DFT results

Crystal, Space group, System, Method, Remark, Result
amorphous InGaZnO4 (cooled at 3 K/ps), -, "O atom (bonded to 1 In, 1 Ga and 1 Zn; to 1 In and 3 Zn without the defect; 1.64 Å from the defect) at an O vacancy holding one H (charge +1; as H on metal; the missing O was bonded to 1 In, 1 Ga and 1 Zn; nearest metals In at 1.7 Å, Ga at 2.1 Å, Zn at 2.2 Å, Zn at 2.8 Å and Ga at 3.0 Å)", LAK on r2SCAN geometries, such values missed their lab check; a learned potential made the glass, C_Q (e²qQ/h) of ¹⁷O 4.85 MHz
"initially bare AlN(10-10), after adsorbing 6.5 HBr per nm²", -, 0.93 nm² cell, r2SCAN+rVV10, -, "mean net atomic charge (Bader) of added Br with 1 Al neighbors -0.79 e; mean bonded Br-Al interatomic distance, added Br attached to 1 Al 2.292 Å"
H_O in a-InZnO (In:Zn = 1:1), -, -, HSE06 hybrid DFT, a learned potential made the glass; not checked against measurements, "standard deviation over sites of the reaction energy per H for filling the vacancy from H2 gas, charge state 0 empty and +1 filled, Fermi level at the CBM 0.32 eV; standard deviation over sites of the reaction energy per H for filling the vacancy from H2 gas, charge state +2 empty and +1 filled, Fermi level at the CBM 0.37 eV"
(10-10) 180° domain wall in wurtzite Zn0.750Be0.250O, -, "the zigzag inversion boundary IDB*, one random arrangement of 216 sites", r2SCAN on r2SCAN+rVV10 geometries, not checked against measurements, domain wall formation energy per unit area 162 mJ/m²; average activation energy per unit wall area for moving a flat domain wall by one step 270 mJ/m²
reactant complex of the gas-phase abstraction Rh(Me-amd)(CO)2 + H → Rh(CH3NC(CH3)NCH2)(CO)2 + H2, -, "doublet; Me-amd: N,N'-dimethylacetamidinate", r2SCAN-D4//ωB97X-D3(BJ), not checked against measurements, enthalpy relative to the separated reactants at 298 K -122.6 kJ mol⁻¹
alpha-quartz SiO2, P3221, "phosphorus dopant on an oxygen site, charge +1, spin 1, about C1 symmetry, nucleus: Si with 3 O at 1.59 Å and 1 P at 2.23 Å, 2.23 Å from the atom with the most spin", DD-PBE0 on HSE06 geometries, the ground state is unsure; the isotropic part lacks core polarization, isotropic hyperfine constant a(²⁹Si) -11.6 MHz; A_dip(²⁹Si) (A∥ = A_iso + 2A_dip) -2.33 MHz
amorphous organosilicate dielectric (SiCOH) with a CH2 bridge fraction of 0.25 (model composition Si32C16O48H32), -, "one HF molecule, at one cell's bottleneck, in a ring of 7 Si, 1 C and 6 O atoms, centred 2 Å from the nearest atom of the undisturbed glass, closest contact H to O 1.45 Å, at the transition state", r2SCAN+rVV10, the glass is a bond-switching model, sum of the net Bader charges of the molecule's atoms -0.07 e; molecular bond distance d_mol 0.964 Å; greatest distance moved by any atom of the glass 0.65 Å; strain energy of the glass network 0.38 eV
SiC, F-43m, "Sc_Si at the ISF on the (111) plane, charge -1, relative to its site in the bulk on the polar fault's lower-energy side", HSE06 on r2SCAN geometries (VASP), not checked against measurements; uncertain by about 0.01 eV from the potential step across the fault, "E_seg (hexagonal stacking, 0.3 Å from the fault midplane toward the cation face) -0.163 eV; E_site (hexagonal stacking, 2.2 Å from the fault midplane toward the anion face) -0.031 eV"
perovskite SrHfO3 with 1 La for Sr and 1 N for O in 8 formula units, -, "lowest arrangement found, stress-free, space group Pm, pseudocubic axes a ≤ b ≤ c, single domain at 0 K and fixed strain", r2SCAN+rVV10 with PBEsol's Born charges and ε∞, this method missed its lab check, "smallest principal static dielectric constant ε_s,min 27.5; principal static dielectric constant ε_2 (ε_1 ≤ ε_2 ≤ ε_3) 30.2; static dielectric constant κ along the highest-permittivity principal axis 30.3"
gas-phase reaction TiFCl3 → TiFCl2 + Cl, -, -, ωB97M-V//PBE0-D3(BJ), -, bond dissociation enthalpy at 298 K 357.7 kJ mol⁻¹; Gibbs free energy change of the reaction at 298 K and 1 bar 314 kJ mol⁻¹; Gibbs free energy change of the reaction at 500 K and 1 bar 285 kJ mol⁻¹; Gibbs free energy change of the reaction at 700 K and 1 bar 256 kJ mol⁻¹
"P21/c Hf0.5Zr0.5O2 with 6.25% of the cations replaced by Er, charge-balanced by O vacancies at 1.56% site concentration", -, "clamped to the polar phase's (111) plane at +2% biaxial strain, in its own lowest orientation, one quasi-random Hf15Zr15Er2O63 cell", r2SCAN meta-GGA, not checked against measurements, shortest axis of the pseudocubic unit cell 4.996 Å; middle pseudocubic lattice parameter 5.155 Å; largest of the three pseudocubic cell lengths 5.335 Å
Zn (single atom) / free-standing 1L h-BN with tetravacancy (1 B + 3 adjacent atoms missing), -, -, HSE06+rVV10 on r2SCAN+rVV10 geometries, not checked against measurements, penetration barrier through the sheet from the landing site 2.06 eV
gas-phase dissociative ionization e⁻ + ZnMe(Me-amd) → Zn(Me-amd)⁺ + CH3 + 2 e⁻, -, "Me-amd: N,N'-dimethylacetamidinato", ωB97M-V//ωB97X-D3(BJ), not checked against measurements, "E_th (thermochemical, 0 K) 9.72 eV"
"In-Ga-Zn oxide (amorphous, 3:1:2 metal atomic ratio)", -, "In atom (neighbours O at 2.05, 2.15, 2.21 and 2.50 Å; H at 1.78 Å; nearest metal Zn at 3.31 Å; 1.78 Å from the defect) at an O vacancy holding one H (charge +1; as H on metal; the missing O was bonded to 2 In and 1 Ga; nearest metals In at 2.0 Å, In at 2.4 Å, Ga at 2.4 Å, Ga at 3.2 Å and Zn at 3.5 Å)", r2SCAN meta-GGA, "not checked against measurements; a learned potential made the glass; without the cell's charged background, about 0.2 eV higher per unit of positive charge; with the core hole its sign may differ", "initial-state In 1s core-level binding energy shift relative to the In average in the defect-free film 0.30 eV; ΔE_B(In 1s, initial state) with respect to the same site in the defect-free cell 0.16 eV"
β-Si3N4(0001) with Cl and NH coverages of 6.0 and 6.0 nm⁻², -, "reaction Cl* + SiMe3(NMe2) → NMe2* + SiMe3Cl (SiMe3(NMe2) = (dimethylamino)trimethylsilane), 1.50 nm² cell", r2SCAN+rVV10, the saddle covers only part of the step, Bader charge of the reacting Cl atom at the transition state -0.73 e; Bader charge of the reacting N atom at the transition state -1.37 e
IrO2/Ir(211), -, -, detailed balance with unit sticking on rev-vdW-DF2, this method missed its lab check on binding energies, log10 of the desorption rate constant in s⁻¹ at 200 °C -38.2; log10 of the desorption rate constant in s⁻¹ at 300 °C -28.3; log10 of the desorption rate constant in s⁻¹ at 400 °C -21.4
post-abstraction complex for MoF6 + SiH3 → MoF5 + SiH3F (gas phase), -, doublet, ωB97X-D3(BJ), -, d(Mo–F) for the bond broken by the reaction 2.28 Å; Mayer bond index of the Mo-F bond that the reaction cleaves 0.20; d(Si–F) for the bond formed by the reaction 1.66 Å; Mayer bond order (MBO) of the Si–F bond created during the reaction 0.81
"In-Ga-Zn oxide (amorphous, 2:1:1 metal atomic ratio)", -, "In atom (with a share of the trapped electrons; neighbours O at 2.13, 2.28, 2.32 and 2.37 Å; nearest metal Ga at 2.81 Å; 1.89 Å from the defect) at an O vacancy (charge 0; the missing O was bonded to 2 In and 1 Ga; nearest metals Ga at 1.6 Å, In at 1.9 Å, In at 2.6 Å, Zn at 2.7 Å and Zn at 2.9 Å)", r2SCAN meta-GGA, "such values missed their lab check, which had only other elements; a learned potential made the glass; the sign means little, as η is near 1", nuclear quadrupole interaction constant C_Q(¹¹⁵In) -350 MHz; asymmetry η_Q of the quadrupole coupling tensor 0.99
"vacancy-compensated Lu-doped Pca2₁ ZrO2, Lu on 12.5% of cation sites and vacancies on 3.12% of O sites", -, "stress-free, one quasi-random Zr28Lu4O62 cell, single domain, axis 1 the long one and 3 along the polarization as counted from fluorite", HSE06 hybrid DFT, "not checked against measurements; the polar phase is strongly distorted; uncertain, as one strain is very soft; functionals disagree widely", piezoelectric charge constant d33 0.5 pm/V
ZnO, P63mc, "1/6⟨20-23⟩ partial dislocation, Burgers vector 1/6⟨2-203⟩, line along ⟨11-20⟩, fault plane (0001), lowest core structure found, dipole array with cores 13 Å apart", r2SCAN meta-GGA, not checked against measurements, "mean core energy of the O and Zn cores for a core radius of one Burgers vector 0.819 eV/Å; average line energy of the O- and Zn-terminated dislocation cores, sum of core, elastic strain and fault terms 1.144 eV/Å; Kb²/4π 0.358 eV/Å; average excess volume per unit length of the O-core and Zn-core dislocations -0.2 Å³/Å"
Cu2O(100) with 5.6 bridging OH per nm² (a model of copper's native oxide), -, "reaction HfCl4 → HfCl3* + Cl* at a full inhibitor layer of butanethiol (bound by BuSH + OH* → C4H9S* + H2O; 5.6 per nm²), less one molecule per cell,, 1.43 nm² cell", optB88-vdW//r2SCAN+rVV10, "not checked against measurements; a product has no bond to the surface, and might desorb; a surface atom is drawn up, over an unknown barrier", "ΔE, separated reactants → adsorbed products -1.24 eV"
bare Co(0001), -, "surface Co atom (bonded to H and 9 Co; level with the adsorbate-free surface's top heavy atom; one of 4 alike) beside reacted H2S (split into S (on Co) and 2 × H (on Co)), coverage 1.19 per nm²", PBEsol ΔSCF on r2SCAN+rVV10 geometries, other products may be lower; about the mean of a spin-split line, Co 2p3/2 binding energy shift relative to the substrate peak -0.15 eV
hydroxylated (-111) face of monoclinic-phase ZrO2 bearing 4.5 bridging OH groups per square nanometer, -, "Zr atom (in C5H6OZr; bonded to O and 5 C, and to 3 O of the surface) of the adsorbed product of the step (O)2Zr(C5H5)(NMe2)* + H2O → (O)2Zr(C5H5)(OH)* + HNMe2 (earlier: ZrCp(NMe2)3 binds at O-H and loses NMe2 as HNMe2, then the grafted group loses NMe2 as HNMe2 to another O-H), coverage 0.75 per nm²", HSE06 ΔSCF on r2SCAN+rVV10 geometries, "its lab check passed, but had no case like this; the product may have lower forms; less sure for a transition metal in a compound", Zr 3d5/2 binding energy shift relative to the substrate peak -0.32 eV
two-atom system of uncharged Mg and S in free space, -, "lowest electronic state found, relative to the separate atoms", scalar-relativistic r2SCAN, not checked against measurements, two-body interaction energy at 0.125 Å separation 9827.5 eV; two-body interaction energy at 0.15 Å separation 7230.6 eV; two-body interaction energy at 0.2 Å separation 4236.0 eV; two-body interaction energy at 0.25 Å separation 2662.0 eV; two-body interaction energy at 0.3 Å separation 1778.5 eV; two-body interaction energy at 0.35 Å separation 1256.3 eV